Calculated properties

Li$_3$Mn$_2$N$_2$ [Pmma, no. 51] | r2SCAN | largest atomic moment 3.17 μB | magnetisation 0.00 T | size of the spin polarisation at Fermi level 0.00 % | lead of parallel spins over the best other order -245 meV per magnetic atom
Be$_2$InSi$_2$N$_5$ [C2, no. 5] | r2SCAN | density 4.51 g/cm³ | energy above competing phases 113 meV/atom | cohesive energy 5.35 eV/atom
ZnGa$_2$GeN$_4$ [P$\bar{4}$2m, no. 111] | r2SCAN | shear modulus 108 GPa | Young's modulus 274 GPa
Ni9SiTe2 [I4/mmm] | r2SCAN | density 9.34 g/cm³ | energy above competing phases 180 meV/atom | cohesive energy 4.29 eV/atom | states at Fermi level 0.78 per eV per atom
Rh2O3(II)-type Fe$_2$O$_3$ | r2SCAN+U | net moment 0.00 μB per atom [experimental value: Fe2O3 (phase not stated): saturation moment per atom 0.48 μB (saturation moment at 0 K, printed per Fe atom, ferromagnetic form)]
Hg$_3$Zn$_2$Be$_5$Te$_{10}$ [C222, no. 21] | G0W0 with spin-orbit coupling | theoretical band gap 2.05 eV
Au$_2$TlAl$_3$ (0001) [R$\bar{3}$m, no. 166] | r2SCAN | surface energy 0.26 J/m²
Sr$_2$Y$_2$Cu$_5$Al [R3m, no. 160] | r2SCAN | energy of formation -0.23 eV per atom
WMo2O6 [I4/m] | r2SCAN+U | largest atomic moment 1.69 μB | magnetisation 0.00 T | lead of parallel spins over the best other order -33 meV per magnetic atom
Ga$_2$Nb$_5$O$_{10}$ [Amm2, no. 38] | r2SCAN | net moment 0.00 μB per atom
Cr$_8$PaTiSn$_7$As$_7$O$_{48}$ [P1, no. 1] | r2SCAN+U | density 6.17 g/cm³ | energy above competing phases 44 meV/atom
full-Heusler Ru$_2$TaAl | r2SCAN | density 11.73 g/cm³ | cohesive energy 6.87 eV/atom | states at Fermi level 0.01 per eV per atom
GeBr2 [Pnma] | HSE06 | theoretical band gap 1.92 eV
CsCl-type HfRh (110) | r2SCAN | work function 4.02 eV
MnTi$_3$O$_8$ [Cmmm, no. 65] | r2SCAN+U | shear modulus 121 GPa | Young's modulus 311 GPa
RhBO$_3$ [R$\bar{3}$c, no. 167] | HSE06 | energy of formation -1.74 eV per atom
2H-TaSe$_2$ [P6$_3$/mmc, no. 194] | vdW-DF-cx | exfoliation energy 26.9 meV/Å²
K$_2$(HCO$_3$)F·H$_2$O [P2$_1$/m, no. 11] | r2SCAN+rVV10 | density 2.16 g/cm³ | energy above competing phases -4 meV/atom | cohesive energy 4.37 eV/atom
CdZn3S4 [Pmn21], P on S's site | the study of a defect (r2SCAN+rVV10, against HSE06's band edges, with one trapped carrier's self-interaction removed) | defect's formation energy in mid-gap, under the growth that favours it 0.83 eV
ZrPdCuAu [Pmn2$_1$, no. 31] | r2SCAN | theoretical band gap 0.00 eV
Ba$_2$TeS (10$\bar{1}$4) [R$\bar{3}$m, no. 166] | r2SCAN+rVV10 | surface energy 0.41 J/m²
D019 Ni$_3$In (10$\bar{1}$0), slab: large | RPBE | adsorption energy of H by RPBE -0.43 eV
monoclinic CoSb$_2$ (110), spin-unpolarized | r2SCAN | surface energy 1.06 J/m²
Hf5TiC6 [C2/m] | r2SCAN | bulk modulus 245 GPa